Al(CH2CHCH2)(C2H5)2 adsorbed on Al-terminated NiAl(100) by optB88-vdW//rev-vdW-DF2 (remark: the same calculation in rev-vdW-DF2 missed its lab check; some starts fell apart, so it may be short-lived) → adsorption energy (negative if bound) -2.89 eV, formation energy (against Al(s), CH4(g) and H2(g)) 3.05 eV
additional H atom in a-Ta50Si20N30, ensemble average over cells, no zero-point contribution by PBEsol on rescaled r2SCAN geometries (remark: not checked against measurements; for H in metallic glasses such barriers are mostly above the measured ones; a learned potential made the glass) → activation energy of permeation (per atom, from H2 gas) 0.70 eV, activation energy of diffusion 1.03 eV
reaction Rh(EtCp)(cod)* → Rh(cyclo[C(CHCH3)CHCHCHCH])(cod)* + H* on Rh(111) precovered with 5.7 NH per nm², 1.57 nm² cell, cod: 1,5-cyclooctadiene by harmonic transition-state theory on optB88-vdW//rev-vdW-DF2 (remark: the same calculation in rev-vdW-DF2 missed its lab check on clean surfaces' barriers; may be too fast, as any rise to the separated fragments isn't counted) → log10 of the forward rate constant in s⁻¹ (200 °C) -0.4, log10 of the forward rate constant in s⁻¹ (300 °C) 2.0, log10 of the forward rate constant in s⁻¹ (400 °C) 3.7
the gas-phase protolysis Mo(CH3O)2F4 + CH3OH → Mo(CH3O)3F3 + HF by transition-state theory with Eckart tunneling on PBE0-D3(BJ)//ωB97X-D3(BJ) (remark: the same calculation in ωB97M-V missed its lab check on rates) → log10 of the rate constant in cm³ molecule⁻¹ s⁻¹ (100 °C, high-pressure limit) -21.4, log10 of the rate constant in cm³ molecule⁻¹ s⁻¹ (200 °C, high-pressure limit) -20.1, log10 of the rate constant in cm³ molecule⁻¹ s⁻¹ (300 °C, high-pressure limit) -19.2, log10 of the rate constant in cm³ molecule⁻¹ s⁻¹ (400 °C, high-pressure limit) -18.5